a 4-layer stack of WS2 in AbA BcB CaC BcB stacking, sites lettered from the bottom, anions in capitals
functional: rev-vdW-DF2
remark: not checked against measurements
a (constrained to the monolayer lattice constant aML): 3.170 Å
Eb per interface: 22.51 meV/Å²
change in electrostatic potential from the bottom vacuum to the top vacuum: -61.1 mV
OOP 2D polarization (positive when pointing up): -0.541 pC/m

reaction of HOCl with SiH2(GeH3)2 in water to give HCl and SiH2(GeH3)(OGeH3), undissociated molecules at 1 mol/L in pure water, no explicit solvent
functional: r2SCAN-D4/SMD//B3LYP-D4
remark: checked against only a few measurements
ΔG_rxn at 25 °C: -325.9 kJ mol⁻¹

decomposition of adsorbed CH3C(C)CH2 to adsorbed CH2CC and CH3 over the Mo/N-terminated (001) surface of β-Mo2N
functional: r2SCAN+rVV10//rev-vdW-DF2
remark: not checked against measurements; the program warned about an electronic state
reaction energy E_rxn, non-interacting separate adsorbates: -0.10 eV

elemental silicon, substitutional B atom complexed with Fe in an interstitial position, charge +1, spin 2, about Cs symmetry, nucleus: Si with 1 B at 2.10 Å and 3 Si at 2.39 Å, 4.27 Å from the atom with the most spin
functional: r2SCAN on HSE06 geometries
remark: the isotropic part lacks core polarization
Si-29 contact hyperfine constant: -10.6 MHz
²⁹Si anisotropic HFCC A_aniso (A∥ = A_iso + 2A_aniso): -1.12 MHz

a-SiO2 with an OH site density of 4.1 sites/nm², reaction [C4H7O2]* + Ru(tmm)(CO)3 → [C4H7O2]Ru(tmm)(CO)2* + CO (Ru(tmm)(CO)3 = tricarbonyl(trimethylenemethane)ruthenium) at a full inhibitor layer of butanoic acid (bound by nPrCOOH + OH* → C4H7O2* + H2O; 3.4 per nm²), less one molecule per cell,, 1.45 nm² cell, gas at 10 Pa
functional: transition-state theory on optB88-vdW//r2SCAN+rVV10
remark: not checked against measurements; an unconfirmed saddle; one patch of a glass that a learned potential made; the separated products may be too high; the slab has a lower form; with estimated vibrations
log10 of the net turnover frequency in s⁻¹ at 150 °C, neglecting competing reactions: -12.3
log10 of the net turnover frequency in s⁻¹ at 250 °C, neglecting competing reactions: -10.2
log10 of the net turnover frequency in s⁻¹ at 350 °C, neglecting competing reactions: -8.8

gas-phase reaction P(nPr)Cl2 → PCl2 + nPr
functional: PBE0-D3(BJ)
bond dissociation enthalpy (BDE) at 298 K: 276.6 kJ mol⁻¹
reaction entropy at 298 K and 1 bar: 189 J/(mol K)

bare Ru(0001), reaction HfCp(NMe2)3 → C11H22HfN3* + H* (by C-H scission; HfCp(NMe2)3 = (cyclopentadienyl)tris(dimethylamido)hafnium) at a full inhibitor layer of 1-hexyne (bound by BuCCH → C6H9* + ½ H2; 6.3 per nm²), less one molecule per cell,, 1.57 nm² cell, gas at 10 Pa
functional: transition-state theory on rev-vdW-DF2//r2SCAN+rVV10
remark: not checked against measurements; from a constrained structure, not a true saddle; the final products' energy is unknown; with estimated vibrations
log10 of the net turnover frequency in s⁻¹ at 150 °C, neglecting competing reactions: -64.4
log10 of the net turnover frequency in s⁻¹ at 250 °C, neglecting competing reactions: -53.5
log10 of the net turnover frequency in s⁻¹ at 350 °C, neglecting competing reactions: -46.0

aqueous [NiCl3(OH)(H2O)2]²⁻, octahedral, triplet
functional: B3LYP-D4/C-PCM with 12 explicit outer waters
remark: a species may have a lower form
d_avg(Ni–Cl): 2.509 Å
Ni–O(H) bond length (avg.): 2.041 Å
mean Ni–O(H2O) bond length: 2.140 Å
count of donated hydrogen bonds to outer-sphere water: 4
number of H-bonds accepted from outer-shell waters: 10

SiMe3(NMe2) adsorbed on bare θ-TaN(0001), ending in Ta, coverage 1.12 per nm², intact
functional: r2SCAN+rVV10
remark: this method missed its lab check; the surface is metastable, as it has a lower form; at best metastable, as a reacted form is lower in r2SCAN+rVV10
adsorption energy E_ads (negative = exothermic): -1.26 eV

GeO2 (amorphous), reaction Ge-O + H2 → Ge-H + H-O of one molecule with one Ge-O bond, at the bond with the lowest transition state found
functional: r2SCAN on r2SCAN+rVV10 geometries
remark: barely checked against measurements; a learned potential made the glass; probably about 0.2 eV too low, to judge by coupled cluster on molecules; reducing the cations instead may be far more favourable
Ea (from the molecule's lowest state next to the bond): 1.43 eV

stack of nitrided SiO2 on the polar faces of 4H-SiC, interface 2, the C face, (000-1), of 4H-SiC against nitrided SiO2
functional: DFT-r2SCAN
remark: one small model of the interface; the same calculation in HSE06 missed its lab check
valence band offset (VBM of 4H-SiC less that of amorphous SiO2): 1.84 eV
conduction band offset (CBM of amorphous SiO2 less that of 4H-SiC): 1.92 eV

tantalum monoboride (Cmcm)
functional: DFT-PBEsol
remark: not checked against measurements
Sharvin conductance per unit area through the (111) plane: 0.508 ×10¹⁵ S/m²
⟨G/A⟩ in the ballistic limit, averaged over all plane normals: 0.530 ×10¹⁵ S/m²

yttrium nickel boride YNi2B2 (C2/c), r2SCAN structure, axes b < c < a
functional: r2SCAN + SOC + Boltzmann transport with a constant mean free path
remark: the same calculation in r2SCAN missed its lab check; so anisotropic that a polycrystal's value can lie far from the mean
apparent carrier concentration from the magnitude of the mean Hall coefficient at 295 K: 11.0 ×10²² cm⁻³
Hall mobility at 295 K normalized to a 1 nm mean free path: 0.360 cm2/V·s

wet-chemical oxidation of the silicon–tin bond in Si(OH)3–SnH3 (SiGeSn cluster model) by aqueous peracetic acid, 3 further explicit waters, etchant at 1 mol/L, an alternative to the lowest path found, one-step oxidation
functional: PBE0-D3(BJ)/SMD//B3LYP-D4
remark: this method missed its lab check
largest free energy barrier at 25 °C measured from the reactants or any preceding minimum: 94.8 kJ mol⁻¹

gaseous Ru(C6H6)2, name: bis(benzene)ruthenium
functional: PBE0-D3(BJ)//ωB97X-D3(BJ)
remark: not checked against measurements
ionization energy without geometry relaxation: 6.33 eV
adiabatic ionization potential: 5.40 eV

substitutional B on the Al site at the 180° domain wall lying in the (21-30) plane of wurtzite AlN, an IDB* with a kink every 2½ cells, whose step moves those kinks, at -2% biaxial strain across the polar axis, charge 0, one defect per 81 Å² of wall
functional: HSE06 on r2SCAN+rVV10 geometries
remark: not checked against measurements
E_bind (defect–wall, positive when attractive): 0.310 eV
absolute difference in defect energy between the two domains: 0.000 eV